Computed values

CaLaZnIn, (110) film, about 8 Å thick, with Ba for the outermost Ca
functional: r2SCAN
workfunction: 2.6 eV

MgSeTe3Zn3 (010) (space group Cm), 6.4 Å thick
functional: LDA
remark: doubtful: it includes the strain energy of another functional's geometry
E_surf: 0.4 J/m2

Mn5Si3-type Zr5Si3 (space group P63/mcm), Mo substituting for Zr (8-fold site), 1 in 20
functional: MACE-MPA-0 (machine-learned potential)
substitution energy E_sub: 0.4 eV

purple plague (gold dialuminide) (space group Fm-3m), Nb_{Al} defect, 1/16 substitution
functional: r2SCAN
density of states within about 0.4 eV of the Fermi energy: 0.295 states/eV per atom

Hf-Fe-Ga compound Hf5Fe4Ga (space group P4/mmm)
functional: PBEsol
cell parameter a: 3.119 Å
c-axis lattice parameter: 15.93 Å
density: 12.71 g/cm3
mean nearest-neighbour (NN) spacing: 2.695 Å
minimum atomic pair distance r_min: 2.661 Å

Hf5TiTe6 (space group P-62m)
functional: PBEsol
average volume per atom: 22 Å3/atom

Hg3ZnS4 (space group P-43m), neutral Zn vacancy, 32-atom cell, from the pure elements
functional: HSE06
remark: doubtful: it includes the strain energy of another functional's geometry
defect formation enthalpy ΔHf: 4.8 eV

neodymium cobalt boride NdCo2B2 (space group I4/mmm)
functional: TM
magnetic moment: 0.6 μB per atom
experimental value: saturation moment per atom = 0.252 μB

chromium titanium zirconium nitride CrTiZrN3 (space group I4mm), (110) surface plane, 8.7 Å thick
functional: BEEF-vdW
density of states within about 0.2 eV of the Fermi energy: 0.278 states/eV per atom
spin polarisation near the Fermi level: -28.96 %
largest on-site spin moment: 3.236 μ_B

hexagonal InNi3 (0001), 10.4 Å thick
functional: PBEsol
density of states within about 0.2 eV of the Fermi energy: 1.266 states/eV per atom
spin polarisation near the Fermi level: -49.96 %
largest on-site spin moment: 0.279 μ_B

orthorhombic AgCNS (space group Pnnm), Fe substituting for Ag, 1 in 8
functional: PBEsol
cell parameter a: 6.830 Å
lattice parameter b: 11.18 Å
c-axis lattice parameter: 4.034 Å
average distance from the dopant site to its nearest neighbor: 1.877 Å
ΔV/V (per-atom volumes): -2.628 %

CaCuSn (space group P4/nmm), (100) surface, 4.4 Å film
functional: HSE06
remark: doubtful
density of states within about 0.2 eV of the Fermi energy: 0.434 states/eV per atom